{"formula": "Zr₂Ni₂SnSb", "sg": "I-42d", "xc": "r2SCAN", "imaginary part of the interband dielectric function at 3 eV": 23, "imaginary part of the interband dielectric function at 5 eV": 12}
{"formula": "Fr₃RbS₂", "sg": "P-4m2", "xc": "r²SCAN+rVV10", "average QTAIM charge of Fr [e]": 0.74, "average QTAIM charge of Rb [e]": 0.79, "average QTAIM charge of S [e]": -1.50}
{"formula": "Zr2Te2Se", "sg": "P-3m1", "xc": "r²SCAN+rVV10", "bulk resistivity times mean free path along the axis where the product is largest [×10⁻¹⁶ Ω m²]": 155}
{"formula": "SrAg₂GeF₈", "sg": "P2/m", "xc": "r2SCAN", "heat of formation [eV per atom]": -2.5}
{"formula": "Na₂Ni₂PtO₆", "sg": "C2/m", "xc": "r²SCAN+U", "nearest-neighbour Ni–O distance [Å]": 1.89, "nearest-neighbour Pt–O distance [Å]": 2.01, "nearest-neighbour Na–O distance [Å]": 2.30}
{"formula": "Sr₂ZnInO₅", "sg": "Cmc2₁", "xc": "HSE06", "calculated bandgap [eV]": 1.7}
{"formula": "Ce₂NiF₁₀·8H₂O", "sg": "P2₁/c", "xc": "HSE06", "calculated smallest direct band-gap energy Eg,dir [eV]": 2.20}
{"formula": "Nb₂PdAu", "sg": "P4/mmm", "xc": "r2SCAN", "Pd quadrupolar coupling constant CQ (absolute value) [MHz]": 63.4, "highest Pd NQR frequency [MHz]": 19.0}
{"formula": "C₁₁H₁₆O₂", "sg": "P2₁", "xc": "HSE06", "calculated bandgap [eV]": 5.4}
{"formula": "La₃ScNi₈", "sg": "R3m", "xc": "r2SCAN", "imaginary part of the interband dielectric function at 0.5 eV": 78, "imaginary part of the interband dielectric function at 0.75 eV": 68, "imaginary part of the interband dielectric function at 1 eV": 58, "imaginary part of the interband dielectric function at 1.25 eV": 43, "imaginary part of the interband dielectric function at 1.5 eV": 30, "imaginary part of the interband dielectric function at 2 eV": 26}
{"formula": "Ca3Zn4Si2", "sg": "C2/m", "xc": "r2SCAN", "400–700 nm absorption cross section per volume of a sphere in water in the small-particle limit [μm²/μm³]": 25, "700–1350 nm absorption cross section per volume of a sphere in water in the small-particle limit [μm²/μm³]": 4.8}
{"formula": "La2Ag5Zn5", "sg": "Pmmm", "xc": "r2SCAN", "unscreened Drude plasma energy [eV]": 4.54, "lowest bare plasma energy over all polarisations [eV]": 4.23, "lowest volume plasmon energy Ep [eV]": 10.25, "localized surface plasmon resonance quality factor −ε1/ε2 at 633 nm": 0.70, "solar absorptance of an opaque sample [%]": 33, "visible light transmittance of a 10 nm film [%]": 33}
{"formula": "Ca3BN3", "sg": "P4/mmm", "xc": "r2SCAN", "electron band mass [m_0]": 0.42}
{"formula": "Ca₄Ga₂N", "sg": "I4₁/amd", "xc": "r2SCAN", "ε′(633 nm)": 3.8, "imaginary dielectric function ε2(633 nm)": 17}
{"formula": "KTlCr₂O₈", "sg": "P-3", "xc": "HSE06", "calculated smallest direct band-gap energy Eg,dir [eV]": 3.57, "bandgap calculated with spin–orbit coupling (SOC) [eV]": 3.45, "calculated spin-orbit-corrected direct band-gap energy [eV]": 3.56}
{"formula": "HfTiPd₄", "sg": "C2/m", "xc": "r2SCAN", "spectral reflectance R(λ) at 450 nm [%]": 49, "spectral reflectance R(λ) at 550 nm [%]": 45, "spectral reflectance R(λ) at 633 nm [%]": 43, "spectral reflectance R(λ) at 650 nm [%]": 42}
{"formula": "MgFe(CO₃)₂", "sg": "P-1", "xc": "r²SCAN+U", "B0 [GPa]": 121}
{"formula": "Sr₆Te₅", "sg": "C2/m", "xc": "r²SCAN+SOC", "valence-band spin splitting [meV]": 0.00, "linear-in-k valence-band spin-splitting parameter [eV Å]": 0.00, "spin-orbit-induced spin splitting in the conduction band [meV]": 0.00, "CB spin-splitting coefficient α [eV Å]": 0.00}
{"formula": "C₁₄H₁₁GdN₂O₁₁", "sg": "P-1", "xc": "r²SCAN+rVV10", "n-type DOS effective mass [m_0]": 7.9, "NC (300 K) [cm⁻³]": 5.6e+20, "energy of the next same-spin conduction band above the lowest conduction band [eV]": 0.00, "mh [m_0]": 10, "density-of-states mass md* for holes [m_0]": 8.2, "valence-band effective DOS at 300 K [cm⁻³]": 5.9e+20}
{"formula": "VS₄At", "sg": "P-1", "xc": "HSE06", "calculated bandgap [eV]": 0.0}
{"formula": "YPd₂Zn₁₀", "sg": "Fmmm", "xc": "r2SCAN", "Y 4d PDOS per atom integrated over occupied states": 2.7, "mean energy of the filled yttrium 4d states measured from the Fermi level [eV]": -2.20, "Pd 4d PDOS per atom integrated over occupied states": 9.5, "mean energy of the filled palladium 4d states measured from the Fermi level [eV]": -3.40, "Zn 3d PDOS per atom integrated over occupied states": 10, "mean energy of the filled zinc 3d states measured from the Fermi level [eV]": -7.54}
{"formula": "Sr₂NiSbN", "sg": "P4/mmm", "xc": "r2SCAN", "Ni 3d PDOS per atom integrated over occupied states": 8.6, "mean energy of the filled nickel 3d states measured from the Fermi level [eV]": -2.08, "Sb 5s PDOS per atom integrated over occupied states": 1.8, "mean energy of the filled antimony 5s states measured from the Fermi level [eV]": -8.82, "Sb 5p PDOS per atom integrated over occupied states": 4.5, "mean energy of the filled antimony 5p states measured from the Fermi level [eV]": -1.98}
{"formula": "Co₂Rh₄Ir₃", "sg": "C2/m", "xc": "r2SCAN", "largest on-site spin moment (sphere-integrated) [μ_B]": 2.10}
{"formula": "TiCo₄Zn", "sg": "F-43m", "xc": "r2SCAN", "fractional change in magnetic moment per fractional change in volume": 1.12, "inverse volume compressibility [GPa]": 170}